amorphous indium-zinc oxide (5:1 In:Zn), O atom (bonded to 4 In; 3.20 Å from the defect) at interstitial H (charge +1; as a hydroxyl; nearest metals In at 2.5 Å, In at 2.7 Å, In at 2.8 Å, In at 2.8 Å and In at 2.9 Å) / HSE06 on r2SCAN geometries (remark: such values missed their lab check; a learned potential made the glass) / C_Q(¹⁷O): -1.39 MHz